Simulation summary

- AgGaTe$_2$ (R3m): r²SCAN+rVV10 unscreened plasma frequency 1.22 eV, Fermi-surface rms average of v$_F$ 3.28 ×10⁵ m/s, ρλ 118 ×10⁻¹⁶ Ω m², minimum plasma energy ħω_p 0.66 eV, maximum plasma frequency 1.42 eV, product of resistivity and electron mean free path along the most favourable axis 90.0 ×10⁻¹⁶ Ω m²
- BiSn$_2$Te$_3$ (Immm): r²SCAN+rVV10 6s-projected local density of states at the Fermi level per eV per bismuth atom 0.006, 6p-projected local density of states at the Fermi level per eV per bismuth atom 0.97, 5s-projected local density of states at the Fermi level per eV per tin atom 0.019, 5p-projected local density of states at the Fermi level per eV per tin atom 0.39, 5s-projected local density of states at the Fermi level per eV per tellurium atom 0.052, 5p-projected local density of states at the Fermi level per eV per tellurium atom 0.11
- KSbI$_4$ (C2/m): r²SCAN+rVV10 rate of change of the band gap with pressure -28.9 meV/GPa, theoretical V(dE_g/dV) 0.36 eV, theoretical volume deformation potential of the minimum direct band gap 0.04 eV, hydrostatic bulk modulus 12.3 GPa
- Nb$_3$Ag$_2$ (I4/mmm): r2SCAN meta-GGA Re(ε) at 633 nm 2.0, ε″(633 nm) 30
- Pr$_4$Si$_2$O$_7$Se$_3$ (I4$_1$/amd): r2SCAN meta-GGA m$_e$* in the ab plane 2.8 m0, electron effective mass along the c axis 0.97 m0
- MnCu7Al4 (P-1): r2SCAN meta-GGA closest Cu–Al contact distance 2.47 angstrom, shortest Cu–Cu distance 2.54 angstrom, closest Mn–Cu contact distance 2.57 angstrom
- Ti2Rh3Pt3 (Pmmm): r2SCAN meta-GGA unscreened plasma frequency 4.78 eV, Fermi-surface rms average of v$_F$ 4.67 ×10⁵ m/s, ρλ 10.7 ×10⁻¹⁶ Ω m², minimum plasma energy ħω_p 4.20 eV, maximum plasma frequency 5.16 eV, product of resistivity and electron mean free path along the most favourable axis 9.31 ×10⁻¹⁶ Ω m²
- SrMn$_2$Sb$_2$ (P-3m1): r²SCAN+rVV10 formation energy per atom -0.66 eV/atom